DFT results

formula  symmetry  case  functional  remark  result
amorphous SiO₂ with 4.1 OH/nm²  -  band of the antisymmetric C-H stretch of CH2 bonded to C and Si (mixed with the C-H stretch of CH2 bonded to two C; one mode per cell) at the reacting site before the step O-H* + O-Si(nPr)Cl2* → (O)2Si(nPr)Cl* + HCl (earlier: Si(nPr)Cl3 binds at O-H and loses Cl as HCl), A_cell = 1.5 nm²  rev-vdW-DF2  one small patch, and a learned potential made the glass  mean bond distance of the stretching bonds 1.107 angstrom
CF adsorbed on clean cubic TaN(100) (distorted)  -  0.65 intact molecules per nm²  RPBE  the same calculation in r2SCAN+rVV10 missed its lab check; distant slab atoms move, so it may depend on the cell's size; the thin slab distorts; the surface is metastable, as it has a lower form; at best metastable, as a reacted form is lower in r2SCAN+rVV10  adsorption energy, negative when adsorption is favourable -3.40 eV
isolated Sb atom adsorbed at the B-type ledge of Pt(111) (triangular microfacet geometry)  -  -  transition-state theory on RPBE with PBEsol's prefactor  the same calculation in r2SCAN+rVV10 missed its lab check on barriers; the program warned about an electronic state  hop frequency per pathway along the bottom of the step at 25 °C 10000 s⁻¹; hop frequency per pathway along the bottom of the step at 100 °C 450000 s⁻¹; hop frequency per pathway along the bottom of the step at 250 °C 3.3e+07 s⁻¹; hop frequency per pathway along the bottom of the step at 400 °C 3.6e+08 s⁻¹
amorphous HfO₂ on an amorphous In₃GaZn₂O₈ substrate  -  Zn atom (bonded to 3 O at 1.82 to 1.93 Å; 3.4 Å from the defect's centre; 1.6 Å into the amorphous In3GaZn2O8 from the interface) at an O vacancy with 2 Al in place of 2 Hf beside it (charge 0; 1.1 Å into the amorphous HfO2 from the interface) in a stack  PBEsol ΔSCF on HSE06 geometries  atoms' shifts narrowly missed their lab check; one small model of the interface; includes a wider rearrangement of the stack; atoms move off their sites  Zn 2p binding energy shift relative to the average inside the defect-free amorphous In₃GaZn₂O₈ 0.72 eV; Zn 2p core-level shift in the initial-state approximation, relative to the average for atoms inside the amorphous In₃GaZn₂O₈ in the absence of the defect 0.81 eV; Zn 2p final-state shift, referenced to the mean peak position in the interior of the pristine amorphous In₃GaZn₂O₈ -0.09 eV
fluorinated (-111) surface of monoclinic ZrO₂ (18.0 F per nm²)  -  etch step *ZrF4 + HCl(g) → *ZrF4-Cl + H (on 1 O), where Cl is shared with Zr (HCl splitting its H-Cl bond), one Zr whose initial neighbour distances are O 1.97, O 1.99, O 2.24, F 2.02, F 2.07, F 2.16, F 2.36 Å, in a 1.33 nm² cell  r2SCAN+rVV10  the saddle may be that of another motion; the surface is metastable, as it has a lower form; charges from the smooth valence density  summed Bader partial charge of the atoms supplied by the gas (transition state) 0.14 e
H-terminated Ge(001)-(2×1)  -  reaction SiH2Cl2(g) + H* → SiH2Cl* + HCl(g) (exchange with a surface group; the molecule's Si atom gives one of its own H atoms to the leaving group, and takes the surface's) at a surface Sn atom next to Ge, lateral cell area of 2.56 nm²  rev-vdW-DF2//r2SCAN+rVV10  not checked against measurements  activation energy from the adsorbed state 1.39 eV; apparent activation energy (TS relative to the separated reactants) 1.15 eV; reverse barrier height with respect to an intermediate 1.32 eV; effective energy barrier including the desorption step (largest climb from any state to any later state) 1.39 eV
C  Fd-3m  Mo on C's site, charge +2, Mo relaxed off the site, no free-carrier scattering  PBEsol (partly with r2SCAN force constants) + T-matrix and Boltzmann transport  the same calculation in r2SCAN missed its lab check on dopants that give free carriers; from a small supercell, whose images affect the defect strongly  n_defect for a 10% reduction in κL at 300 K 8.8e+17 cm⁻³; n_defect for a 50% reduction in κL at 300 K 1.3e+19 cm⁻³
wurtzite ZnO  P63mc  Li on Zn's site next to S on O's site, charge 0, spin 1/2, about Cs symmetry, nucleus: Zn with 3 O at 1.93 to 1.95 Å and 1 S at 2.30 Å, 2.3 Å from the atom with the most spin  r2SCAN on HSE06 geometries  this charge is never the stable one; the isotropic part lacks core polarization  isotropic hyperfine coupling constant of ⁶⁷Zn -12.6 MHz; b(⁶⁷Zn) (hyperfine convention A∥ = a + 2b) 1.58 MHz
hafnium nitride (HfN)  Fm-3m, cubic  freestanding [110]-oriented nanowire, 1.28 nm in diameter,, 36-atom Hf₁₈N₁₈ repeat unit  DFT (r2SCAN)  magnetic here, unlike the bulk, perhaps spuriously; another spin state competes  largest local magnetic moment on any atom 0.43 μ_B; minimum local magnetic moment (negative if antiparallel to the largest) -0.43 μ_B; sum of local magnetic moments per 36-atom cell 0.41 μ_B
antipolar Pbca polymorph of HfO₂ co-substituted with aluminum (12.5% of metal sites) and silicon (6.25% of metal sites) and compensated by oxygen vacancies (3.12% of oxygen sites)  -  unstressed, disorder represented by a single Hf₂₆Al₄Si₂O₆₂ quasirandom cell  HSE06 on r2SCAN+rVV10 geometries  not checked against measurements  calculated bandgap (counting any defect levels) 5.52 eV
HfZrO4  Pc  Sc on Hf's site next to Si on Hf's site, polar orthorhombic phase, Hf and Zr in alternate (001) planes, charge 0, spin 1/2, about C1 symmetry, nucleus: Hf with 7 O at 2.10 to 2.23 Å, 3.63 Å from the atom with the most spin  DD-PBE0 on HSE06 geometries  a lower, rearranged state exists; the isotropic part lacks core polarization  isotropic hyperfine coupling constant of ¹⁷⁷Hf -7.51 MHz; dipolar ¹⁷⁷Hf hyperfine coupling constant T (A∥ = a_iso + 2T) 0.26 MHz
Al(N(CH₃)₂)2Br/Al-terminated D0₂₃-ZrAl₃(110)  -  -  detailed balance with unit sticking on rev-vdW-DF2  this method missed its lab check on binding energies  log10(kd/s⁻¹) for desorption at 200 °C -11.6; log10(kd/s⁻¹) for desorption at 300 °C -6.2; log10(kd/s⁻¹) for desorption at 400 °C -2.3
precursor complex for gas-phase protolysis, RuOF₄ + (CH₃)₂NNH₂ → RuO(CH₃N(CH₃)NH)F₃ + HF  -  calculated as a singlet  ωB97X-D3(BJ)  -  entropy with respect to the infinitely separated reactants (298 K, 1 bar) -185.5 J/(mol K); sum of Hirshfeld charges on the atoms of the first reactant -0.33 e
O vacancy holding one H in amorphous In-Al oxide (In:Al = 2:1)  -  -  hybrid DFT (HSE06)  a learned potential made the glass; not checked against measurements; leaves out levels buried in the valence band; some of its traps are shallow in r2SCAN, and may ionise in a larger cell  std. dev. over sites of the occupied defect KS level, charge -1 0.39 eV
the gas-phase dissociation Ta(NMe2)2⁺ → Ta(NMe2) + NMe2⁺ (rearranged)  -  -  ωB97M-V//ωB97X-D3(BJ)  not checked against measurements; a ground state's spin is unsure; spin-contaminated  dissociation energy (T = 0 K) 3.86 eV
amorphous 2:1:2 indium-gallium-zinc oxide  -  Zn atom (bonded to 4 O; 2.95 Å from the defect) at interstitial H (charge +1; as a hydroxyl; nearest metals Ga at 2.4 Å, Zn at 2.4 Å, Ga at 2.9 Å, Zn at 3.0 Å and In at 3.3 Å)  LAK on r2SCAN geometries  such values missed their lab check; a learned potential made the glass  ⁶⁷Zn quadrupolar coupling constant C_Q 22.8 MHz